Calculated properties

PBEsol+U gives europium polonide in Fm-3m a largest local spin magnetic moment μ_spin of 6.747 Bohr magnetons.
r2SCAN+D3(BJ) predicts that InAl2As3 in Pmn21 (remark: doubtful: it includes the strain energy of another functional's geometry) has a ΔHf of -0.51 eV/atom.
PET-MAD-S 1.6 (machine-learned potential) predicts that chalcopyrite zinc silicon arsenide (at a pressure of 1.5 GPa) has a κl,avg (300 K) of 26.44 W m⁻¹ K⁻¹, a κL perpendicular to c at 300 K of 27.07 W m⁻¹ K⁻¹, a lattice thermal conductivity in the c direction at 300 K of 25.19 W m⁻¹ K⁻¹ and a mean κ_lat of the monoisotopic crystal at T = 300 K of 27.61 W m⁻¹ K⁻¹. Experiment gives ZnSiAs2 (I-42d) at ambient pressure a thermal conductivity of 0.14 W/(cm K) (300 K) and a thermal conductivity of 14 W/(m K) (298 K).
PBEsol gives Hg3Se2Te in Imm2 a bulk elastic modulus of 48 GPa.
PBEsol+SOC gives HgMn3STe3 in Amm2 (remark: not the ground state) a magnetic moment per atom of 1.84 Bohr magnetons per atom.
r2SCAN-L gives SbGaN2 in R3m (remark: doubtful: it relaxed to a cell whose proportions differ from the given one's by over 8%) a V/N of 15.7 Å^3/atom.
PET-MAD-S 1.6 (machine-learned potential) gives AgAu5Cd2 in I4/mmm a V/N of 18.1 Å^3/atom.
PBEsol gives La3RuZn2 in P4/mmm a ΔHf of -0.19 eV/atom.
rev-vdW-DF2 gives LiCu3TiSe4 in P-43m a ΔHf of -0.68 eV/atom.
GW (G0W0@r2SCAN) gives MgCdHg2Se4 in I-42m (+1.6% strain along [100], no Poisson relaxation) a calculated electronic band gap of 1.03 eV.
r²SCAN predicts that NaInZrSe3 in P21/m (keeping the AgInZrSe3 lattice) (remark: without LO-TO splitting) has an ω_max(Γ) of 311 cm-1.
HSE06 predicts that Y2ScInN4 in Pmmm (at a pressure of 2.5 GPa) has a calculated minimum direct energy gap of 1.763 eV.
MS-B86bl gives TaSi2C3 in I-4m2 a ΔHf of 0.10 eV/atom.
BLYP predicts that Ba2Co3IrAs4 in C222 (remark: doubtful: it includes the strain energy of another functional's geometry) has a ΔE_mix vs. I4/mmm BaIr2As2 and I4/mmm BaCo2As2 of -15.79 meV atom⁻¹.
r2SCAN+D3(BJ)-ATM gives WAl3 in Pmm2 a density of states N(E) averaged over approximately EF ± 0.2 eV of 0.310 states/eV per atom and a mean magnitude of the group velocity on the Fermi surface of 5.676 10⁵ m/s.
HSE06 predicts that Ba2LaBiO6 in R-3 has a V/N of 16.9 Å^3/atom.